First-principles data

- ScIrO4 (P21/c), (010) surface, 7.6 Å film: MS-PBEl (remark: doubtful: it includes the strain energy of another functional's geometry) surface energy 1.42 J/m²
- BaAu2ZnIn (I-4m2), (100) surface, 4.5 Å film: vdW-DF-cx work function 2.75 eV
- double perovskite NaMgLaWO6 (C2/m), Sr_Na center, 1 of 4 replaced: DFT-r2SCAN substitution energy -1.25 eV
- MgTiPd (P4/nmm): vdW-DF-cx density of states within about 0.4 eV of the Fermi level 0.617 states/eV per atom
- InPbClI2 (Cmcm), 2D form, 3 ML: r²SCAN+rVV10 cleavage energy 0.39 J/m²
- InSb3S6 (P21/m), 2D form, 2 ML: MS0 (remark: doubtful: the cells may differ in a second way, such as a distortion that only some of them made, so their differences needn't come from the stated change) theoretical band gap 0.99 eV
- Ru4CuAl5 (P4/m), (101)-oriented surface, 11.0 Å thin film: DFT-r2SCAN density of states within about 0.2 eV of the Fermi level 0.384 states/eV per atom
- CdAs2 (I4122), Pb substituting for As, 1 in 16: DFT-PBEsol (remark: doubtful) substitution energy 1.17 eV